Computed values

Q: What does RPBE give for diffusion of the Si vacancy along the Σ11 (113)[1-10] symmetric tilt grain boundary in fluorite CoSi2 (remark: not checked against measurements)?
A: The migration barrier (along [1-10]) is 1.29 eV, the migration barrier (along [33-2]) is 1.83 eV, the migration barrier in the easiest direction minus the bulk's is -0.35 eV and the migration barrier in the easiest direction minus the bulk's, plus the segregation energy is -1.76 eV.

Q: What does r2SCAN give for Ti migration by the interstitial mechanism in monoclinic ZrO2 (space group P21/c) (path: the lowest for long-range travel along one line, charge +2) (remark: a change of spin could lower the barrier; not checked against measurements)?
A: The migration barrier is 2.63 eV, the migration volume (positive if pressure raises the barrier) is 13.9 Å³, the slope of the migration barrier with tensile biaxial strain in the (001) plane is -38 meV/% and the slope of the migration barrier with tensile strain under uniaxial stress along [100] is -115 meV/%.

Task: estimate the r2SCAN result for Zn migration by the vacancy mechanism in Al (space group Fm-3m) (path: the lowest for long-range travel, on Al's site, paired with a vacancy of Al).
Answer: migration barrier 0.72 eV

Task: estimate the optB86b-vdW on r2SCAN geometries result for Cu migration by the interstitial mechanism in MoN (space group Pnma) (axes b < c < a) (remark: not checked against measurements; the perfect host can distort, which makes this less sure).
Answer: migration barrier (along [010]) 1.73 eV, migration barrier (within the (100) plane) 1.89 eV, migration barrier (in all three dimensions) 2.56 eV and solution energy at the highest saddle (against bulk Cu) 8.13 eV

Q: What does optB86b-vdW on r2SCAN geometries give for Ag diffusing by the vacancy mechanism in tantalum silicide (TaSi2) (space group P6_222) (on the Si sublattice, in a pair with one Si vacancy) (remark: not checked against measurements; activation energies built on it missed their lab check)?
A: The migration barrier (along [001]) is 0.82 eV, the upper bound on the migration barrier (in all three dimensions) is 1.03 eV and the top of the highest hop in which the guest moves (above the lowest guest-vacancy pair) is 0.66 eV.

Q: What does r2SCAN give for the Si adatom on CaSi2(0001) (R-3m phase, Si-terminated) (bulk-terminated, minimum-surface-energy termination) (remark: this method missed its lab check on pure metals' adatoms; this ideal face wouldn't be stable in equilibrium)?
A: The migration barrier is 0.99 eV and the activation energy of diffusion, formation plus migration (stoichiometric crystal at 300 °C) is 1.15 eV.

Task: estimate the r2SCAN+rVV10 result for diffusion of the Si vacancy along the coincidence interface of B20 CoSi(001) with two sheets of graphene (surface cell ratio 4:15, relative rotation 15°, residual graphene strain 0.8% / -3%) (remark: the same calculation in r2SCAN missed its lab check; an idealized interface; the host has moments that may be an artifact; the defect probably lies lower away from the interface; not relaxed in its magnetic state; the interface was relaxed in a higher electronic state).
Answer: migration barrier (along [100]) 1.11 eV, migration barrier (along [010]) 1.25 eV, migration barrier in the easiest direction minus the bulk's 0.00 eV and migration barrier in the easiest direction minus the bulk's, plus the segregation energy -0.26 eV

Q: What does PBEsol on r2SCAN geometries give for vacancy-mediated Ru self-diffusion in Ru-Ti compound RuTi (space group Pm-3m) (diffusion of a constituent element) (remark: not checked against measurements; an upper bound; activation energies built on it missed their lab check)?
A: The migration barrier (in all three dimensions) is 4.22 eV.

Task: estimate the r2SCAN result for Fe migration by the interstitial mechanism in HfO2 (space group Pca21) (path: the lowest for long-range travel along one line, charge +3) (remark: a change of spin could lower the barrier; not checked against measurements).
Answer: migration barrier 3.11 eV

Task: estimate the PBEsol result for the Al adatom on Al-terminated θ-CuAl2(110) (as-cleaved surface cell kept, top atoms shifted to the lowest minimum found) (remark: the same calculation in r2SCAN missed its lab check on pure metals' adatoms).
Answer: migration barrier (along [1-11]) 0.69 eV, activation energy of diffusion, formation plus migration (along [1-11], stoichiometric crystal at 300 °C) 1.06 eV, migration barrier (across [1-11]) 0.53 eV and activation energy of diffusion, formation plus migration (across [1-11], stoichiometric crystal at 300 °C) 0.90 eV

Q: What does RPBE give for complex of one Pt atom on an Al site and one Al vacancy in Pt-Al compound Pt2Al3 (space group P-3m1) (remark: the same calculation in r2SCAN missed its lab check on diffusion in compounds; its lowest form is 2 × Al vacancy plus Pt interstitial; a lower path may exist)?
A: The migration barrier (along c) is 1.24 eV, the activation energy of diffusion, formation plus migration (along c, stoichiometric crystal at 300 °C) is 4.90 eV and the saddle-point energy relative to the unreconstructed defect (along c) is 1.01 eV.

Q: What does HSE06 on r2SCAN geometries give for Cu diffusing by the vacancy mechanism in molybdenum carbide (MoC) (space group P-6m2) (on the Mo sublattice, in a pair with one Mo vacancy) (remark: not checked against measurements; a hybrid on so coarse a k-mesh is unreliable in a metal; activation energies built on it missed their lab check)?
A: The migration barrier (within the (001) plane) is 2.66 eV.

Q: What does optB86b-vdW on r2SCAN geometries give for Ti migration by the vacancy mechanism in W2N (space group I41/amd) (on W's site, paired with a vacancy of W) (remark: not checked against measurements; may be off by 1 eV or more, as the host rearranges round the W vacancy; the host's order may not be its lowest; activation energies built on it missed their lab check)?
A: The migration barrier (in all three dimensions) is 6.39 eV and the top of the highest hop in which the guest moves (above the lowest guest-vacancy pair) is 6.39 eV.

Task: estimate the RPBE result for diffusion of the Si self-interstitial along the Σ3 (111)[1-10] symmetric tilt grain boundary in fluorite NiSi2 (remark: not checked against measurements).
Answer: migration barrier (along [1-10]) 0.75 eV and migration barrier (along [11-2]) 0.75 eV

Task: estimate the r2SCAN result for diffusion of Ga-site Hf via Ga vacancies in monoclinic Ga2O3 (path: the lowest for long-range travel along one line, charge -2) (remark: depends on the cell's size; not checked against measurements).
Answer: migration barrier 2.48 eV, migration volume (positive if pressure raises the barrier) 1.4 Å³, slope of the migration barrier with tensile biaxial strain in the (001) plane 129 meV/% and slope of the migration barrier with tensile strain under uniaxial stress along [100] 106 meV/%

Task: estimate the optB86b-vdW on r2SCAN geometries result for Mo diffusing by the vacancy mechanism in Ni-Al compound NiAl (space group Pm-3m) (on the Ni sublattice, in a pair with one Ni vacancy) (remark: not checked against measurements; an upper bound; activation energies built on it missed their lab check).
Answer: migration barrier (in all three dimensions) 2.50 eV and top of the highest hop in which the guest moves (above the lowest guest-vacancy pair) 2.47 eV

Task: estimate the r2SCAN result for C hopping between interstitial positions in ZrSiO4 (space group I4_1/amd) (path: the lowest for long-range travel along one line, charge +4) (remark: not checked against measurements).
Answer: migration barrier 2.16 eV

Task: estimate the RPBE result for a Sc vacancy (VSc) in Al-Sc compound Al2Sc (space group Fd-3m) (remark: the same calculation in r2SCAN missed its lab check on diffusion in compounds).
Answer: migration barrier 0.82 eV and activation energy of diffusion, formation plus migration (stoichiometric crystal at 300 °C) 2.66 eV

Q: What does RPBE give for the Rh vacancy on fcc Rh(311) (in a larger cell of 165 sites, ideal cut) (remark: the same calculation in r2SCAN missed its lab check on pure metals' adatoms)?
A: The migration barrier (along [0-11]) is 1.00 eV and the migration barrier (across [0-11]) is 1.39 eV.

Q: What does PBEsol give for He hopping between interstitial positions in α-Ge (path: the lowest for long-range travel, charge 0)?
A: The migration barrier is 0.55 eV.

Q: What does r2SCAN give for F migration by the interstitial mechanism in rutile GeO2 (space group P42/mnm) (path: the lowest for long-range travel along one line, charge +1) (remark: not checked against measurements)?
A: The migration barrier is 1.63 eV.

Q: What does PBEsol give for diffusion of the pair of substitutional As and a vacancy on Si sites along the Σ5 (310)[001] symmetric tilt grain boundary in diamond-cubic Si (charge 0) (remark: not checked against measurements)?
A: The migration barrier (along [001]) is 1.80 eV, the migration barrier (along [1-30]) is 1.80 eV, the migration barrier in the easiest direction minus the bulk's is 0.83 eV and the migration barrier in the easiest direction minus the bulk's, plus the segregation energy is 0.01 eV.

Q: What does RPBE give for a single Ni vacancy on Si-terminated NiSi(011) (MnP type) (bulk-terminated, minimum-surface-energy termination) (remark: the same calculation in r2SCAN missed its lab check on pure metals' adatoms; a lower path may exist; may not be converged with the cell's size)?
A: The migration barrier (across [100]) is 1.00 eV and the activation energy of diffusion, formation plus migration (across [100], stoichiometric crystal at 300 °C) is 1.72 eV.

Task: estimate the r2SCAN result for the ruthenium adatom on the Si termination of CsCl-type RuSi(111) (bulk-terminated, minimum-surface-energy termination) (remark: this method missed its lab check on pure metals' adatoms; this ideal face wouldn't be stable in equilibrium).
Answer: migration barrier 2.01 eV and activation energy of diffusion, formation plus migration (stoichiometric crystal at 300 °C) 3.31 eV

Task: estimate the PBEsol result for the Cu adatom on fcc Cu(100) (in a larger cell of 175 sites, ideal cut) (remark: the same calculation in r2SCAN missed its lab check).
Answer: migration barrier 0.63 eV

Task: estimate the PBEsol result for diffusion of the N self-interstitial in bulk WC-type TaN (remark: not checked against measurements).
Answer: migration barrier 2.22 eV

Q: What does r2SCAN give for Si hopping between interstitial positions in tungsten carbide (W2C) (space group P-31m) (remark: not checked against measurements)?
A: The migration barrier (within the (001) plane) is 1.25 eV, the migration barrier (in all three dimensions) is 2.16 eV and the solution energy at the highest saddle (against bulk Si) is 5.38 eV.

Q: What does PBEsol on r2SCAN geometries give for Ru diffusing by the vacancy mechanism in Re (space group P6_3/mmc) (on the Re sublattice, in a pair with one Re vacancy) (remark: not checked against measurements)?
A: The migration barrier (in all three dimensions) is 2.01 eV, the top of the highest hop in which the guest moves (above the lowest guest-vacancy pair) is 2.01 eV and the solute-vacancy binding energy (positive if they attract) is 0.03 eV.

Q: What does RPBE give for a single Al adatom on the La-terminated (331) surface of C15-Al2La (bulk-terminated, minimum-surface-energy termination) (remark: the same calculation in r2SCAN missed its lab check on pure metals' adatoms; a lower path may exist; this ideal face wouldn't be stable in equilibrium)?
A: The migration barrier (across [-110]) is 1.91 eV.

Q: What does RPBE give for a Si interstitial (Si_i) in yttrium silicide (YSi) (space group Cmcm) (remark: the same calculation in r2SCAN missed its lab check on diffusion in compounds; a lower path may exist)?
A: The migration barrier (along a) is 1.22 eV, the activation energy of diffusion, formation plus migration (along a, stoichiometric crystal at 300 °C) is 4.15 eV, the migration barrier (along b) is 1.22 eV, the activation energy of diffusion, formation plus migration (along b, stoichiometric crystal at 300 °C) is 4.15 eV, the migration barrier (along c) is 0.79 eV and the activation energy of diffusion, formation plus migration (along c, stoichiometric crystal at 300 °C) is 3.73 eV.

Task: estimate the RPBE result for a Si vacancy (VSi) in titanium silicide (Ti5Si3) (space group P6_3/mcm) (remark: the same calculation in r2SCAN missed its lab check on diffusion in compounds).
Answer: migration barrier (along c) 2.10 eV and activation energy of diffusion, formation plus migration (along c, stoichiometric crystal at 300 °C) 4.08 eV

Q: What does RPBE give for the Al vacancy on Al-terminated L12 Al3Sc(210) (bulk-terminated, minimum-surface-energy termination) (remark: the same calculation in r2SCAN missed its lab check on pure metals' adatoms; its lowest form is 2 × Al vacancy plus Al adatom; a lower form of the defect may exist; uses lower magnetic states in which it wasn't relaxed; this ideal face wouldn't be stable in equilibrium)?
A: The migration barrier (along [001]) is 0.50 eV and the saddle-point energy relative to the unreconstructed defect (along [001]) is 0.50 eV.